DFT results

r2SCAN meta-GGA gives HfAl₂MgO₆ in #146 (lattice fixed to that of MgSc₂HfO₆) a low-frequency dielectric constant of 26.

GGA-PBEsol gives Mg₂SiTeSe₃ in #8 a low-frequency dielectric constant of 8.

GGA-PBEsol predicts that Al₄Si₄As₃P in #8 (remark: doubtful) has a low-frequency dielectric constant of 12.

GGA-PBEsol gives Ga₂SiSe in #122 ((100) plane strained biaxially by -0.5%) (remark: doubtful) a low-frequency dielectric constant of 16.